## CH2CCCH2CHC* + O* → CH2CCCHCHC* + OH* on Ir(211)
RPBE//rev-vdW-DF2 results
activation barrier from the separately adsorbed reactants: 1.65 eV